Calculated properties

Compound & System & Functional & Remark & Result \\
\hline
HfO2 on Si(001) & O atom (bonded to 3 Hf at 2.09 to 2.12 Å; 3.2 Å from the defect's centre; 2.4 Å into the amorphous HfO2 from the interface) at a Si dangling bond (backed by three Si) with added Cl (charge 0; 0.3 Å into the amorphous HfO2 from the interface) in a stack & r²SCAN ΔSCF on HSE06 geometries & atoms' shifts narrowly missed their lab check; one small model of the interface & O 1s core-level shift relative to the same atom in the defect-free structure -0.08 eV \\
amorphous 3:2:1 indium-gallium-zinc oxide & O atom (neighbours In at 2.07 Å (which has 4 O), In at 2.11 Å (4 O), In at 2.29 Å (6 O); 3.65 Å from the defect) at an O vacancy (charge +1; the missing O was bonded to 1 In, 2 Ga and 1 Zn; nearest metals In at 2.0 Å, Ga at 2.0 Å, Zn at 2.5 Å, Ga at 2.5 Å and Ga at 3.5 Å) & r2SCAN & a learned potential made the glass; this form is never the stable one in HSE06 & atomic s spin population ρs in the PAW sphere 0.003 electrons; p-electron spin moment of the atom within its PAW sphere 0.078 electrons \\
clean Si(001)-2×1, strained by −1.5% in its plane & reaction Ge2H6(g) → GeH3* + GeH3* (dissociative adsorption; the two halves go to facing atoms of two dimer rows) at whichever two nearby dimer atoms give the lowest path (bare Si and bare Si), 2.29 nm² cell & RPBE//r²SCAN+rVV10 & r2SCAN+rVV10 missed its lab check on barriers; a state with two lone dangling bonds may have a lower, spin-polarized form & Ea from the adsorbed state 0.82 eV; ΔETS with reactants at infinite separation as reference 0.84 eV; reverse activation energy 1.94 eV \\
SrTiO₃ perovskite (2 Nb_Ti + 1 Sr vacancy per 8 f.u.) & lowest-energy configuration found, zero stress, space group P2, pseudocubic axes a ≤ b ≤ c, single-domain response at 0 K and constant strain & LDA & the same calculation in r2SCAN+rVV10 missed its lab check; the cell is polar, so this may be a frozen ferroelectric's response; omits the quantum motion that keeps real SrTiO3 non-polar & b-axis relative permittivity between −1 and +1 MV/cm 172; ΔPb from 0 to 1 MV/cm (E ∥ b) 15.10 μC cm⁻²; stored energy density U under an electric field of 1 MV/cm along b 6.51 J/cm³ \\
gaseous tris(acetylacetonato)cobalt (Co(acac)3) & O atom (bonded to C and Co; one of 6 alike), isolated gas-phase molecule & r²SCAN on r²SCAN+rVV10 geometries & - & O Bader charge (ground state) -1.11 e; Q_Bader of O (final state, incl. core-hole charge) -0.69 e \\
clean Si(001)-2×1, with its top two layers of Ge & reaction AsH3(g) → AsH2* + H* (dissociative adsorption) at the two atoms of one dimer (bare Ge and bare Ge), 2.36 nm² cell & RPBE//r²SCAN+rVV10 & r2SCAN+rVV10 missed its lab check on barriers & Ea from the adsorbed state 0.79 eV; ΔETS with reactants at infinite separation as reference 0.61 eV; reverse activation energy 1.55 eV \\
low-density a-InGaZnO₄ model with ρ = 5.53 g·cm⁻³ & Zn atom (bonded to 4 O; 2.76 Å from the defect) at interstitial H (charge -1; as a hydroxyl; nearest metals Ga at 2.6 Å, Ga at 2.7 Å, Zn at 2.8 Å, In at 2.9 Å and In at 3.0 Å) & HSE06 on r²SCAN geometries & such values missed their lab check; a learned potential made the glass; metals trap two of the electrons, and in HSE06 such forms are almost never as stable as charge +1; includes a lasting rearrangement of the glass & ⁶⁷Zn quadrupolar coupling constant C_Q -26.0 MHz \\
GaN(0001), with OH on three in four of the top Ga atoms and H2O on the rest & band of the torsion of OH bonded to Ga (the 4th highest in wavenumber of 4 such; one mode per cell), 1.0 nm² cell & rev-vdW-DF2 & the slab has an unscreened polarization field & wave number (harmonic) 405 cm^-1 \\
TiCl₄ on hydroxyl-covered rutile SnO₂ (110) with μ1-OH and bridging OH densities of 4.7 and 4.7 nm⁻², respectively & associative (non-dissociative) adsorption at 0.78 nm⁻² & rev-vdW-DF2//r²SCAN+rVV10 & not checked against measurements; depends on the slab's thickness & adsorption energy, defined as E(adsorbate/surface) − E(surface) − E(free adsorbate) -0.62 eV \\
amorphous TiO₂ film surface with an areal OH density of 4.1/nm² & reaction O-H* + Ti(NMe2)4 → O-Ti(NMe2)3* + HNMe2 (Ti(NMe2)4 = tetrakis(dimethylamido)titanium) at a full inhibitor layer of bis(dimethylamino)dimethylsilane (bound by SiMe2(NMe2)2 + H* → SiC4H12N* + C2H7N; 2.0 per nm²), less one molecule per cell,, lateral cell area 1.46 nm², under 10 Pa of gas & transition-state theory on r²SCAN+rVV10 & not checked against measurements; an unconfirmed saddle; one patch of a glass that a learned potential made; with estimated vibrations & log10(net TOF / s⁻¹) at 150 °C, without competing reactions -0.1; log10(net TOF / s⁻¹) at 250 °C, without competing reactions -1.5; log10(net TOF / s⁻¹) at 350 °C, without competing reactions -2.4 \\
hydroxylated MgO(111), with 13.1 bridging OH per nm² & band of the O-H stretch of OH bonded to three Mg (12 modes per cell), 0.9 nm² cell & r²SCAN+rVV10 & such values missed their lab check in r2SCAN+rVV10 & lower end of the band's harmonic frequency range 3900 cm^-1; harmonic wave number of the uppermost mode in the band 3906 cm^-1 \\
3C-SiC:As (F-43m, 1.56% of Si sites, [As] = 7.6×10²⁰ cm⁻³) & regularly spaced neutral dopants, constrained to the pristine r2SCAN cell, no SO coupling & TASK on r²SCAN geometries & not checked against measurements & energy shift of the top of the valence band on doping, with the cores of the host atoms lined up -0.025 eV; unfolded spectral weight of the valence band maximum 99 %; As character at the top of the valence band 0.2 %; shift of the conduction band minimum on doping, referenced to the host atomic cores -0.051 eV; CBM spectral weight 100 %; As character of the CBM 2.2 % \\